Simulation summary

Crystal, Symmetry, Case, Theory, Remark, Energy of formation [eV]
monoclinic Cd₃Os₄Si₃, "C2/m, No. 12", "neutral vacancy on the Cd sublattice (next to 4 Cd and 8 Os), vs. pure elements, 30 atoms/cell", PBEsol, -, 0.4
CdZn2S3, P3m1, "neutral S vacancy (site 6 of 6), 36-atom cell, from the pure elements", PBE, -, 3.1
trigonal C₄Mo₂SiTi, "P3m1, No. 156", "neutral vacancy on the Mo sublattice (site 3 of 4), vs. pure elements, 48 atoms/cell", PBEsol, -, 2.7
trigonal GaSSeTl, "P3m1, No. 156", "neutral vacancy on the Se sublattice (next to 3 Tl), vs. pure elements, 32 atoms/cell", LDA, doubtful: it includes the strain energy of another functional's geometry, 1.2
monoclinic ordered Sn₀.₂Ge₀.₈S₀.₂Te₀.₈, "Cm, No. 8", "neutral vacancy on the Te sublattice (site 4 of 4), vs. pure elements, 30 atoms/cell", RPBE, -, 2.3
B2 ruthenium aluminide, -, "neutral Al-on-Ru antisite defect, in the aluminum-rich limit, using a cell of 32 atoms", PET-OMat-S (machine-learned potential), -, -1.2
monoclinic ordered AlP₀.₇₅As₀.₂₅, "Pm, No. 6", "neutral Al-on-P antisite defect (site 1 of 3), vs. pure elements, 32 atoms/cell", revTPSS, doubtful: it includes the strain energy of another functional's geometry, 4.6
rhombohedral CoNiSi₄, "R3̄m, No. 166", "neutral Si-on-Ni antisite defect, vs. pure elements, 24 atoms/cell", PBEsol, -, 3.1
monoclinic ordered Zr₀.₂₅Ti₀.₇₅O₂, "Pm, No. 6", "neutral vacancy on the O sublattice (site 8 of 8), vs. pure elements, 24 atoms/cell", MACE-MPA-0+D3(BJ) (machine-learned potential), -, 5.3
W2Mo2SSe7, Pm, "neutral Se vacancy (site 4 of 7), 24-atom cell, from the pure elements", r2SCAN+rVV10, doubtful: it includes the strain energy of another functional's geometry, 3.2
CaF2-type cobalt disilicide, -, "neutral vacancy on the Co sublattice, in the cobalt-rich limit, using a cell of 24 atoms", LDA, -, 2.5
trigonal MoP₃TaW, "P3m1, No. 156", "neutral vacancy on the W sublattice, vs. pure elements, 24 atoms/cell", optB88-vdW, doubtful: it includes the strain energy of another functional's geometry, 1.5
orthorhombic ordered W₀.₅Mo₀.₅C, "Pmm2, No. 25", "neutral vacancy on the C sublattice (next to 4 Mo and 2 W), vs. pure elements, 32 atoms/cell", PBEsol, -, 2.5
monoclinic ordered YSc₁.₅In₀.₅N₃, "Cm, No. 8", "neutral vacancy on the Y sublattice (site 1 of 2), vs. pure elements, 24 atoms/cell", PBE, -, 8.4
monoclinic GeN₄Si₂, "P2₁/m, No. 11", "neutral Si self-interstitial, vs. pure elements, 28 atoms/cell", SCAN, doubtful: it includes the strain energy of another functional's geometry, 4.0
Heusler AlAu₂Mn, -, "neutral Au-on-Al antisite defect, vs. pure elements, 32 atoms/cell", PET-OMat-S (machine-learned potential), -, 0.7